Calculated properties

| Formula | Space group | Functional | Result |
|---|---|---|---|
| CaRh3O4 | Pm-3n, No. 223 | r2SCAN | Drude plasma frequency 3.55 eV; square root of the mean-square Fermi velocity 3.33 ×10⁵ m/s; interconnect figure of merit ρλ 16.3 ×10⁻¹⁶ Ω m²; transport spin polarization 10 % |
| MnFe3Sb2(PO4)6 | P1 | r2SCAN+U | saturation magnetization 0.025 T |
| Ca2Pt3CuSb4 | P-4m2, No. 115 | r2SCAN | reflectivity at 450 nm 41 %; reflectivity at 550 nm 34 %; reflectivity at 633 nm 45 %; reflectivity at 650 nm 49 % |
| thallous perchlorate | Pnma, No. 62 | r2SCAN | m*_DOS (electrons) 1.2 m_0; effective density of states in the conduction band at room temperature 3.2e+19 cm^-3; energy of the next conduction band above the lowest one 0.00 eV; mh 2.4 m_0; m*_DOS,h 3.7 m_0; NV (300 K) 1.8e+20 cm^-3 |
| La2MnNi3P4 | P-4m2, No. 115 | r2SCAN | atomic volume 16.0 Å³/atom |
| Tl2PbBr4 | Pbam, No. 55 | r2SCAN+rVV10 | 6s orbital population per Tl atom (occupied states) 2.0; Tl 6s-band center vs. VBM (occupied states) -3.56 eV; 6p orbital population per Tl atom (occupied states) 0.8; 6s orbital population per Pb atom (occupied states) 2.0; Pb 6s-band center vs. VBM (occupied states) -6.57 eV; 6p orbital population per Pb atom (occupied states) 1.4 |
| K2HgSiS4 | C2, No. 5 | r2SCAN+rVV10 shifted to the HSE06 gap | zero-frequency electronic refractive index 2.12; high-frequency dielectric constant 4.50; index of refraction at 589 nm 2.21; long-wavelength refractive-index anisotropy 0.246; birefringence Δn at 589 nm 0.276; Abbe's number 18 |
| VSbSe4 | C2/m, No. 12 | r2SCAN+rVV10 | net magnetization 0.00 μ_B/atom |